Simulation summary

Task: estimate the LAK on r2SCAN geometries result for an H atom (neighbours Ga at 1.67 Å (which has 3 O), In at 1.99 Å (4 O); nearest O at 2.66 and 2.67 Å) at an O vacancy holding one H (charge +1; as H on metal; the missing O was bonded to 2 In and 1 Ga; nearest metals Ga at 1.9 Å, In at 2.1 Å, In at 2.5 Å, Ga at 3.3 Å and In at 3.7 Å) in amorphous InGaZnO4 of low density (4.75 g/cm³) (remark: such values missed their lab check, which had only other elements; a learned potential made the glass).
Answer: C_Q(²H) 0.064 MHz and η (EFG) 0.37